Computed values

## pristine Ir(111) slab, band of the scissor of SiH2 bonded to three Ir (one mode per cell) at the reacting site before the step SiH3* → SiH2* + H* (earlier: SiH4 dissociates at its bond to H), cell area 1.0 nm²
rev-vdW-DF2 results
remark: such values missed their lab check in r2SCAN+rVV10; one H had left the Si atom beforehand, which the equation doesn't show
harmonic wavenumber: 922 cm-1

## α-cristobalite SiO2(101) with 4.9 single silanols per nm², band of the bend of OH bonded to Hf and Si (mixed with the Si-O stretch of OH bonded to Si; bend of OH bonded to Si; the higher in wavenumber of 2 such; 2 modes per cell) at the reacting site before the step Hf-O-H* + TiCl4 → Hf-O-TiCl3* + HCl (earlier: HfCl4 binds at O-H and loses Cl as HCl, then H2O replaces the grafted group's Cl with OH, releasing HCl (three times)), 1.6 nm² cell
GGA-PBEsol results
remark: such values missed their lab check in r2SCAN+rVV10
harmonic wavenumber (intensity-weighted mean): 972 cm-1

## Mo(110), with half a layer of O in threefold hollows (2×1), band of the scissor of NH2 bonded to two Mo (one mode per cell) at the reacting site after the step NH3 → NH2* + H* (NH3 dissociates at a bond to H), 1.1 nm² cell
r2SCAN+rVV10 results
remark: such values missed their lab check in r2SCAN+rVV10; the product may have lower forms
harmonic wavenumber: 1551 cm-1
harmonic wavenumber with D in place of H: 1139 cm-1

## pristine Ru(0001) slab, band of the antisymmetric deformation of CH3 bonded to N (mixed with the umbrella of CH3 bonded to N; the higher in wavenumber of 2 such; 2 modes per cell) at the reacting site before the step NMe2* → MeN=CH2* + H* (earlier: NMe2 is adsorbed alone), cell area 1.0 nm²
r2SCAN+rVV10 results
remark: such values missed their lab check in r2SCAN+rVV10
harmonic wavenumber (intensity-weighted mean): 1489 cm-1
harmonic wavenumber with D in place of H: 1123 cm-1

## β-Si3N4(0001) with surface densities of 6.0 nm⁻² for NH2 and 6.0 nm⁻² for NH, band of the symmetric N-H stretch of weakly hydrogen-bonded NH2 bonded to Si (3 modes per cell) at the reacting site before the step N-H* + Ru(EtCp)(dmpd) → N-Ru(EtCp)* + Hdmpd (dmpd = 2,4-dimethylpentadienyl), cell area 1.5 nm²
rev-vdW-DF2 results
remark: such values missed their lab check in r2SCAN+rVV10
harmonic wavenumber (intensity-weighted mean): 3391 cm-1

## hexagonal GaN, Ga-site Al adjacent to Ga-site Si, charge +1, Cs symmetry, local vibrational mode: the highest of 9 found about its light atoms, mainly a stretch of N-Si
RPBE at r2SCAN's lattice results
remark: further local modes may be missing; may lie within the host's longitudinal optical band
harmonic wavenumber: 776 cm-1

## wurtzite BeO (space group No. 186), O-site F adjacent to H at an interstitial site, charge -2, Cs symmetry, local vibrational mode: the 3rd highest of 3
HSE06 at r2SCAN's lattice results
harmonic wavenumber (104-site cell, one k-point): 1626 cm-1

## hydroxylated (0001) surface of α-Al2O3 at a bridging OH coverage of 15.3 nm⁻², band of the O-H stretch of weakly hydrogen-bonded OH bonded to two Al (one mode per cell) at the reacting site after the step O-H* + Hf(MeCp)2Me(OMe) → O-Hf(MeCp)2(OMe)* + CH4, cell area 1.4 nm²
rev-vdW-DF2 results
remark: such values missed their lab check in r2SCAN+rVV10; the product may have lower forms
harmonic wavenumber: 3666 cm-1

## ZB InP, antisite P on the In sublattice adjacent to P-site Se, charge +1, C3v symmetry, local vibrational mode: the 3rd highest of 5, mostly of atoms other than the defect's P, 2-fold degenerate, in a phonon gap
HSE06 at r2SCAN's lattice results
remark: its lab check passed, but had no case like this
harmonic wavenumber (64-site cell, one k-point): 285 cm-1

## monoclinic O2Zr (space group No. 14), O-site N adjacent to Zr-site Y, charge +1, at a 3-fold site of O, C1 symmetry, local vibrational mode: the only one, mainly a stretch of O-N
HSE06 at r2SCAN's lattice results
remark: its lab check passed, but had no case like this
harmonic wavenumber: 1058 cm-1

## w-AlN, Al-site B adjacent to Al-site Ca, charge -1, Cs symmetry, local vibrational mode: the 3rd highest of 3, mostly of atoms other than the defect's B, in a phonon gap
r2SCAN meta-GGA results
remark: its lab check passed, but had no case like this
harmonic wavenumber: 607 cm-1

## MgO(100) (bare), gain peak (mostly the C-H stretch of CH3 bonded to N; the highest in wavenumber of 3 such) in the infrared difference spectrum (after less before, reacting groups only, field normal to the surface, 20 cm-1 line width) of the step SiMe3(NMe2) → SiMe3* + NMe2*, cell area 1.4 nm²
r2SCAN+rVV10 results
remark: such values missed their lab check in r2SCAN+rVV10; the product may have lower forms
harmonic wavenumber: 3032 cm-1

## OH-terminated monoclinic HfO2(001) (7.6 bridging OH nm⁻²), band of the bend of OH bonded to two Hf (the highest in wavenumber of 4 such; 2 modes per cell) at the reacting site after the step O-H* + O-HfCl3* → (O)2HfCl2* + HCl (earlier: HfCl4 binds at O-H and loses Cl as HCl; one surface proton had also moved), cell area 1.1 nm²
r2SCAN+rVV10 results
remark: such values missed their lab check in r2SCAN+rVV10; the product may have lower forms
harmonic wavenumber (intensity-weighted mean): 1152 cm-1
harmonic wavenumber with D in place of H: 833 cm-1

## 4H-CSi (space group No. 186), C-site B adjacent to C-site Cl, 4H polytype, charge -1, C1 symmetry, local vibrational mode: the only one, mainly a stretch of Si-B
RPBE at r2SCAN's lattice results
remark: may lie within the host's longitudinal optical band
harmonic wavenumber: 967 cm-1

## zinc-blende AlAs (space group No. 216), As-site C adjacent to Al-site Si, charge 0, C3v symmetry, local vibrational mode: the 5th highest of 5 found about its light atoms, in a phonon gap
r2SCAN meta-GGA results
remark: its lab check passed, but had no case like this; further local modes may be missing
harmonic wavenumber: 254 cm-1
harmonic wavenumber (³⁰Si in place of ²⁸Si at the defect's Si): 252 cm-1
harmonic wavenumber (¹³C in place of ¹²C at the defect's C): 253 cm-1

## Cu2O (space group No. 224), Cu-site Na adjacent to H at an interstitial site, charge +1, C1 symmetry, local vibrational mode: the 2nd highest of 6, a bend or wag of H across its bond to O
HSE06 at r2SCAN's lattice results
remark: the structure may be metastable in r2SCAN
harmonic wavenumber: 929 cm-1

## zinc-blende GaAs (space group F-43m), Cu on Ga's site next to N on As's site, charge -2, C3v symmetry, local vibrational mode: the 2nd highest of 2
HSE06 at r2SCAN's lattice results
harmonic wavenumber (64-site cell, one k-point): 402 cm-1

## Ge(100)-p(2×2) (clean, buckled dimers), band of the antisymmetric Si-C stretch of CH3 bonded to Si (mixed with the rock of CH3 bonded to Si; one mode per cell) at the reacting site after the step SiMe3(NMe2) → SiMe3* + NMe2*, cell area 1.3 nm²
GGA-PBEsol results
remark: the product may have lower forms
harmonic wavenumber: 677 cm-1